- single H2 molecule on pristine unsupported hexagonal BL SiO2: rev-vdW-DF2 on r2SCAN+rVV10 geometries (remark: r2SCAN+rVV10 missed its lab check on the few such cases measured) physical adsorption energy (negative = energetically favorable) -0.060 eV, energy change from the free gas to the well inside the opening -0.086 eV
- monoclinic β polymorph of Ga2O3 (C2/m) with Ga-site Sn doping (site fraction 8.33%, dopant density 3.2×10²¹/cm³), neutral dopant in a periodic supercell, site coordinated by 6 O, undoped r2SCAN lattice parameters, Cs site symmetry, without SOC: HSE06 on r2SCAN geometries (remark: this method missed its lab check) computed doping-induced band gap change between the host-like band edges -0.424 eV
- IrAl (space group Pm-3m), Cl interstitial (Cl_i): PBEsol (remark: not checked against measurements; may not be converged with the cell's size) formation energy relative to the most stable Cl site in the extreme Ir-rich limit, where a native defect has zero formation energy 4.09 eV, formation energy relative to the most stable Cl site in the extreme Al-rich limit, where a native defect has zero formation energy 4.26 eV, defect formation energy relative to the lowest-energy Cl site, with chemical potentials halfway between their extremes 4.18 eV
- beta-silicon nitride, Zr incorporated on the Si sublattice (ZrSi), q = -1, S = 1/2, approximate Cs symmetry: r2SCAN on HSE06 geometries net spin magnetization summed over all N sites 0.28 electrons, net spin magnetization summed over all Si sites 0.26 electrons, net spin magnetization summed over all Zr sites 0.47 electrons
- amorphous Ti35Al15N50 with one Ti atom replaced by Ru, mean value over the sites sampled: r²SCAN (remark: not checked against measurements; a learned potential made the glass; some hops don't start from their lowest state; only 2 sites gave a value; sites were chosen for an easy hop of the host's atom) solute–vacancy binding energy for an adjacent Ti vacancy (positive = attraction) -0.01 eV, ΔQ relative to Ti self-diffusion (ΔEm − Eb, vacancy mechanism, Eb > 0 for attraction) 0.19 eV
- hexagonal lanthanum oxide, Mn incorporated on the La sublattice (MnLa), global-minimum configuration found for each charge state: DD-r2SCAN (remark: the supercell may bias an open shell's anisotropy; not checked against measurements) change in formation energy per unit tensile biaxial strain in the (001) plane for charge state -1 with the Fermi level at the valence band maximum 82 meV/%, rate of change of the formation energy with uniaxial-stress tensile strain along [100], q = -1, Fermi energy at the valence band edge, lowest value over orientations 16 meV/%, max ∂E_form/∂ε for [100] uniaxial stress, tension positive, maximum taken over orientations, charge state q = -1, εF = VBM 16 meV/%
- second intermediate in the aqueous cleavage of the Si-O bond of Si(OH)2F-OSiH3 (a cluster model of SiO2) by NH2OH (by its O), 3 further explicit waters, etchant at 1 mol/L, associative path; at this point: adduct: B3LYP-D4/C-PCM Si(central)–O(leaving) bond length 1.873 angstrom
- amorphous In-Zn oxide (In:Zn = 1:1), In atom (bonded to 6 O at 2.11 to 2.26 Å), defect-free, quenched sample 2: r2SCAN with semicore states (remark: such values missed their lab check, which had only other elements; a learned potential made the glass) ¹¹⁵In nuclear quadrupole coupling constant (C_Q) -138 MHz